We ran HSE on an O vacancy with added N near the interface of amorphous Al2O3 on amorphous InGa3Zn2O8 (1.2 Å into the amorphous Al2O3 from interface 1) (remark: one site in one model; a metastable level; the passivant doesn't stay bonded at the defect; includes a wider rearrangement of the stack; an unsure charge correction; this method missed its lab check) and found that its E(+4/+3) − EV, with EV of amorphous InGa3Zn2O8 is 1.89 eV.

When an O vacancy with 2 N in place of 2 O beside it near the interface of amorphous HfO2 on amorphous InGa3Zn2O8 (0.2 Å into the amorphous HfO2 from interface 1) is calculated with TASK (remark: one site in one model; one charge is only metastable; the glass itself may hold the carrier; a nearby site is lower; a lower state of another sort isn't counted; includes a wider rearrangement of the stack; the same calculation in HSE06 missed its lab check), the E(+6/+5) − EV, with EV of amorphous InGa3Zn2O8 is -0.10 eV.